Crystal & Symmetry & System & Theory & Remark & Substitution energy [eV] \\
\hline
Sc2ZnGa & P4/mmm & Al substituting for Ga, 1 in 8 & LDA & doubtful: it includes the strain energy of another functional's geometry & 0.4 \\
MnRuCoGa & F-43m & Al substituting for Ga, 1 in 8 & GGA-PBEsol & - & -0.5 \\
PbSn3S4 & Pm & point defect Br_S (site 3 of 4), 1 out of 16 & PET-MAD-S 1.6 (machine-learned potential) & doubtful: it includes the strain energy of another functional's geometry & -0.1 \\
ScNi6Ge4 & P-6m2 & point defect In_Ge (9-fold site), 1 out of 12 & HSE & doubtful: it includes the strain energy of another functional's geometry & 1.4 \\
CdF2 (cadmium fluoride) & P42/mnm & point defect In_Cd, 1 out of 8 & LDA & doubtful: it includes the strain energy of another functional's geometry & -0.3 \\
In5AlN5As & P1 & point defect Zn_In (site 3 of 5), 1 out of 10 & HSE & doubtful: it includes the strain energy of another functional's geometry & 0.4 \\
TiRh2Ni & P4/mmm & point defect Pd_Ni, 1 out of 8 & r²SCAN+rVV10 & - & 0.0 \\
CuBC4N4 (copper(I) tetracyanoborate) & P-43m & point defect Re_Cu, 1 out of 4 & GGA-PBEsol & - & 3.8 \\
Ba2Sr3Ga5Sn & P-6m2 & point defect In_Sn, 1 out of 4 & MACE-MPA-0 (machine-learned potential) & - & 0.9 \\
Cu2ZnSnS4 (CZTS) & I-4 & point defect Pb_Zn, 1 out of 4 & r²SCAN+rVV10 & - & 1.9 \\
YCu4Al2 & I4/mmm & point defect Au_Cu, 1 out of 16 & optB88-vdW & doubtful: it includes the strain energy of another functional's geometry & -0.5 \\
In8PAs6Sb & Fmm2 & Ge substituting for In (next to 2 As, 1 P and 1 Sb), 1 in 16 & HSE & doubtful: it includes the strain energy of another functional's geometry & 1.5 \\
MgY2HfO6 & P21/c & point defect P_O (site 3 of 3), 1 out of 24 & GGA-PBEsol & doubtful: two programs disagree under PBEsol & 7.8 \\
BaSiP2O8 & C2/m & As substituting for P, 1 in 8 & PET-OMat-S (machine-learned potential) & - & 4.2 \\
MgPb3Sn2S6 & P3m1 & point defect Se_S (site 6 of 6), 1 out of 18 & MS0 & doubtful: it includes the strain energy of another functional's geometry & 0.0 \\
In3Al4P6As & Cm & Pb substituting for Al (site 3 of 4), 1 in 12 & r²SCAN & - & 2.3 \\
WAl12 & Im-3 & point defect Cd_W, 1 out of 4 & SevenNet-0 (machine-learned potential) & - & 2.9 \\
BaLaCuS3 & Pnma & point defect Pb_Cu, 1 out of 8 & r²SCAN+SOC & doubtful: it includes the strain energy of another functional's geometry & 3.1 \\
AgCu2PS4 & Pmn21 & point defect Mo_P, 1 out of 4 & r²SCAN & - & -0.4 \\
NbSiSb & P4/nmm & point defect Ga_Sb, 1 out of 8 & MS-B86bl & doubtful: it includes the strain energy of another functional's geometry & 0.2 \\
CdHg2STe2 & Imm2 & Sb substituting for Hg (next to 4 Te), 1 in 10 & HSE & doubtful: it includes the strain energy of another functional's geometry & 2.1 \\
MgCd2S2Te & P3m1 & point defect I_S (next to 1 Cd and 3 Mg), 1 out of 18 & GGA-PBEsol & - & 1.1 \\
alpha-boron & R-3m & point defect Ge_B (6-fold site), 1 out of 48 & AM05 & doubtful: it includes the strain energy of another functional's geometry & 4.4 \\
AgAlGeO4 & I-4 & Pb substituting for Al, 1 in 5 & GGA-PBEsol & - & 6.1 \\
Y3Zr2N4 & P-3m1 & Sn substituting for Zr, 1 in 8 & r²SCAN+rVV10 & - & 6.1 \\
Sc12FeAl3 & P4/mmm & point defect Zr_Sc (site 2 of 5), 1 out of 24 & LDA & doubtful: it includes the strain energy of another functional's geometry & -0.1 \\
Pd2Au3Cu & C2/m & Ag substituting for Pd (site 1 of 3), 1 in 12 & MACE-MPA-0 (machine-learned potential) & - & 0.0 \\
Ti3GaC & C2/m & point defect Ta_Ti (next to 1 C), 1 out of 18 & PET-OMAD-S (machine-learned potential) & - & 0.2 \\
Ti6Rh7Al16 & Fm-3m & Ni substituting for Rh (site 1 of 2), 1 in 7 & r²SCAN & - & 0.7 \\
AuAg2GeSe4 & I-4 & point defect Sb_Ag (site 2 of 2), 1 out of 8 & PET-OMat-S (machine-learned potential) & - & -0.1 \\
Pb5Sn2Se7 & P-1 & point defect Bi_Sn, 1 out of 4 & r²SCAN & doubtful: it includes the strain energy of another functional's geometry & 0.6 \\
high-pressure delta-vanadium pentoxide & - & point defect Rh_V, 1 out of 8 & r²SCAN+D3(BJ) & - & 7.0 \\